lithium aluminum disulfide (P-3m1, No. 164) | LDA | calculated electronic band gap 2.6 eV